compound & case & functional & remark & net s spin on the atom (in its PAW sphere) [electrons] & net p spin on the atom (in its PAW sphere) [electrons] & net d spin on the atom (in its PAW sphere) [electrons] \\
\hline
amorphous InGaZnO$_{4}$ with a low mass density of 5.24 g cm⁻³ & In atom (neighbours O at 2.06, 2.10, 2.15 and 2.16 Å; nearest metal Zn at 2.91 Å; 1.86 Å from the defect) at an O vacancy with one H 3.8 Å away (charge 0; as H on metal; the missing O was bonded to 1 In and 2 Zn; the metals nearest to the vacant site are Zn at 1.8 Å, In at 1.9 Å, Zn at 2.1 Å, Zn at 2.5 Å and Zn at 3.2 Å) & LAK on r²SCAN geometries & a learned potential made the glass; this form is never the stable one in HSE06 & 0.032 & 0.039 & 0.018 \\